| crystal | space group | theory | surface energy σ [J/m^2] |
|---|---|---|---|
| CuTi$_2$Si$_4$(131) | Cmcm | r²SCAN | 1.83 |